Computed values

crystal	symmetry	system	theory	remark	result
Co₅Ni₃Cu₂	Amm2	-	GGA-PBEsol	-	calculated energy gap 0.00 eV
Fe₅Al₃	Im-3m	-	r²SCAN	doubtful	μ_orb of the most magnetic element 0.061 Bohr magnetons
AgCuSe₆	C2/m	+1% biaxial strain in the (100) plane	vdW-DF2	-	average DOS within approximately ±0.2 eV of the Fermi level 0.351 states/eV per atom
Zr3Pt2Ni	P21/m	-	GGA-PBEsol	-	E_f -0.88 eV/atom
Cs₂TiClBr₅	I4mm	-	PET-OMat-S (machine-learned potential)	-	second-order elastic constant C44 4.96 GPa; Poisson's ratio (Voigt–Reuss–Hill average) 0.268; speed of sound (longitudinal, polycrystalline) 1.885 km s⁻¹; transverse wave speed cT in a polycrystalline solid 1.061 km s⁻¹; Debye temperature from elastic constants 105.4 K
SnPbSi₄CGe₅	R3	-	HSE	doubtful: it includes the strain energy of another functional's geometry	E_f 0.32 eV/atom
Pb₄Sn₃Se₂Te₅	R3m	-	r²SCAN	-	hole effective mass (harmonic mean over directions) 0.158 m_e
CO₂	P4₂/mnm	-	rev-vdW-DF2	-	calculated minimum direct energy gap 6.812 eV
Nb4ZrFe5	P4/mmm	at 6 GPa	PET-OMat-S (machine-learned potential)	-	volume per atom 14.3 A^3/atom
Pb₃Si₄C₂Ge₅	R3m	-	PET-OMAD-S (machine-learned potential)	without LO-TO splitting	highest-frequency Γ mode without LO–TO splitting 723 cm^-1
Cs₃RbSe₂	P-4m2	on the lattice of Cs3RbS2	B3PW91	-	calculated minimum direct energy gap 3.285 eV
VNbO₅	P4/nmm	-0.75% uniaxial strain along [100]	r²SCAN+rVV10	-	hole effective mass (harmonic mean over directions) 2.200 m_e
NiCuPt	Imma	at 4.5 GPa	PBEsol+DMFT	-	largest screened d-shell local moment in the paramagnetic phase 0.439 Bohr magnetons; largest unscreened (instantaneous) d-shell local moment 1.017 Bohr magnetons; quasiparticle mass enhancement 2.186
RaMnSO₆	P312	at 6 GPa	r²SCAN	-	maximum local spin moment 2.768 Bohr magnetons
Cd₂GaBiO₆	R3	-	GGA-PBEsol	-	bulk modulus K 145 GPa
In₂AlBN₄	Pm	-	r²SCAN	-	average distance from the In site to its 4 nearest neighbors 2.140 angstrom